A neutral Al monovacancy (V_Al) in YTaAl (P4/nmm) (vs. pure elements, 24 atoms/cell) was studied in r²SCAN+SOC, where its formation energy equals 2.61 eV.

Within r2SCAN, a neutral Ag monovacancy (V_Ag) (site 1 of 2) in Ag₂HgI₄ (I4̄) (vs. pure elements, 35 atoms/cell) is found to have a formation energy of 1.04 eV.

Within r²SCAN+SOC, murdochite-type Mg₆MnO₈ is found to have a largest on-site spin moment of 2.841 μ_B and a maximum magnitude of the site-projected orbital moment of 0.014 μ_B.

BaMoWO₆ (P312) was studied in PET-OMat-S (machine-learned potential), where its maximum zone-centre vibrational frequency of the computational cell equals 726.5 cm-1.

Within TM, the (112̄0) surface of Rb₄SeTe (R3̄m) (film thickness 11.6 Å) is found to have a computed lowest direct band-gap energy E_dir of 1.622 eV.

A thin (100)-oriented layer of Pd₅Au₇ (t_film ≈ 13 Å, surface ∥ parent {10-12}_hex, Cd replacing the outermost Au) was studied in HSE06, where its computed energy gap equals 0.00 eV.

Within PBEsol, a thin (010)-oriented layer of Ca₂MnO₄ (thickness ≈ 14 Å, indices referred to the ordered cell, Mg substituted for the outermost Ca) is found to have an ionization potential of 5.60 eV.

The (112̄0) surface of NiF₃ (R3̄) (film thickness 9.6 Å) was studied in PBEsol, where its largest on-site spin moment equals 0.798 μ_B.

Within HSE06, the (100) surface of Mg2Zn3S5 (Imm2) (5.8 Å film) is found to have a conduction band minimum below the vacuum level of 2.92 eV.

A neutral In monovacancy (V_In) (site 4 of 5) in Pd₂Ni₂AgIn₅ (P3m1) (supercell size: 30 atoms) was studied in r2SCAN, where its average outward displacement of the defect's nearest neighbors equals -0.040 angstrom and its maximum host-atom displacement equals 0.295 angstrom.

Within r2SCAN, a neutral Al monovacancy (V_Al) (11-fold site) in CaPd₄Al₆ (P6̄m2) (vs. pure elements, 33 atoms/cell) is found to have a formation energy of 2.03 eV.

La₄P₄SeS₃ (Pmn2₁) was studied in PET-OMAD-S+D3(BJ) (machine-learned potential), where its bulk modulus B equals 57 GPa.

MgYGe (I4/mmm) was studied in HSE06, where its density of states within about 0.4 eV of the Fermi energy equals 0.269 states/eV per atom.

YZnAl (P-62m) was studied in MACE-MPA-0 (machine-learned potential), where its E_f equals -0.46 eV/atom.

The (112̄0) surface of Zr₃N₄ (R3̄m) (film thickness 8.5 Å) was studied in HLE16, where its conduction band minimum below the vacuum level equals 2.81 eV.

Within PBEsol, a neutral Se monovacancy (V_Se) in Na₂FeSe₂ (Ibam) (vs. pure elements, 30 atoms/cell) (remark: not the ground state) is found to have a formation energy of 2.88 eV.

CsCl-type BeCu was studied in HSE06, where its computed energy gap equals 0.00 eV.

Within LAK, cubic perovskite BaNbO₃ is found to have a density of states within about 0.4 eV of the Fermi energy of 0.260 states/eV per atom.

The (110) surface of Pb₂CdSeTe₂ (C2/m) (film thickness 4.2 Å) was studied in LDA, where its ionization potential equals 5.08 eV.

Within LDA, the (001) surface of VCuAl (P4/nmm) (film thickness 8.4 Å) is found to have a WF of 4.77 eV.

A neutral native Ru interstitial (Ruᵢ) in RuNiAl₁₂ (Amm2) (vs. pure elements, 28 atoms/cell) was studied in OFR2 (remark: doubtful: it includes the strain energy of another functional's geometry), where its formation energy equals -0.43 eV.

A thin (110)-oriented layer of AgIn₅ (thickness ≈ 9 Å, Ga substituted for the outermost In) was studied in HSE06, where its density of states within about 0.2 eV of the Fermi energy equals 0.335 states/eV per atom.

A N dopant on an O site (N_O) (site 4 of 4) in NaFeSO₄F (P1̄) (1/16 substitution) was studied in HSE06 (remark: doubtful: the result may owe much to the strain of another method's geometry), where its computed widest band gap in the vicinity of the Fermi level equals 1.494 eV and its computed HOMO-LUMO gap equals 1.170 eV.

A neutral Ta vacancy in TaRuPtPd (Pmmm) (32-atom cell, from the pure elements) was studied in HSE06 (remark: doubtful: it includes the strain energy of another functional's geometry), where its formation energy equals 4.41 eV.